Simulation summary

HSE06 hybrid DFT predicts that ordered Na$_{0.75}$Li$_{0.25}$Cl (space group Imm2, No. 44) has a hole effective mass m$_{h}$* harmonically averaged over directions of 1.352 m₀, a G$_{Hill}$ of 6.13 GPa, a polycrystalline Young's modulus (Hill) of 16.76 GPa, a highest Γ-point phonon frequency of the simulation cell of 291.5 cm-1, a ΔH$_{mix}$ relative to LiCl (P63/mmc) and NaCl (P63/mmc) of 18.86 meV per atom and an isotropic Poisson ratio (VRH) of 0.366.
r2SCAN meta-GGA gives LiSr2AuO4 (space group P4/mmm) a hole effective mass m$_{h}$* harmonically averaged over directions of 1.338 m₀.